- Sc on a grain-boundary Al site in L12 Al3Sc (Σ11 symmetric tilt, plane (113), axis [1-10]), one antisite atom per 1.11 nm²: RPBE (remark: not checked against measurements) segregation energy from a substitutional site in bulk Al3Sc (negative if bound) (most stable site) -0.51 eV